RbBiF6 (space group R-3) by DFT (r2SCAN) → energy above the convex hull 0.0 meV atom⁻¹, cohesive energy 3.44 eV/atom, density 5.07 g/cm3, formation energy E$_{f}$ calculated with spin–orbit coupling (SOC) -2.334 eV/atom
MgRh$_{2}$Al (space group P4/mmm) by DFT (r2SCAN) → color coordinate L* 78, CIELAB a* 1, CIE b* 2, C* value in CIELAB color space 3